BaSrHf2O6 (space group R3), +0.75% shear strain between [0001] and [11-20]; r2SCAN; mean nearest-neighbor separation: 2.150 Å; smallest first-neighbour distance of strontium: 2.451 Å; d_max from Sr to its first coordination shell: 2.620 Å
GaIn2As2Sb (space group I-4m2); LDA; Voigt–Reuss–Hill shear modulus: 27.92 GPa; VRH Young's modulus: 72.39 GPa; C11: 101.1 GPa; C12: 30.34 GPa; C13: 46.54 GPa; C33: 83.83 GPa
Pb2GeSiO8 (space group C2/m); SevenNet-0+D3(BJ) (machine-learned potential); average volume per atom: 11.3 Å^3/atom
monoclinic Si2O3 (space group P21/c, monoclinic); HSE06; theoretical direct band gap: 1.881 eV
tetragonal Sc6Zn2AlIn3 (space group I4mm, tetragonal); PET-MAD-S 1.6 (machine-learned potential); average volume per atom: 20.6 Å^3/atom
La2NiZn (space group Amm2), +3% biaxial strain in the (001) plane; MS0; average volume per atom: 25.5 Å^3/atom
tetragonal PtPd2Au (space group P4/mmm, tetragonal), lattice parameters set to PtPd2Cu values; r2SCAN+rVV10; density of electronic states g(E) within roughly 0.2 eV on either side of the Fermi level: 1.038 states/eV per atom; average Fermi velocity: 3.848 10⁵ m/s
tetragonal TiRhAg2 (space group I4/mmm, tetragonal), pressurized to 4.5 GPa; HSE06 (remark: without LO-TO splitting); highest optical phonon frequency at Γ: 244 cm⁻¹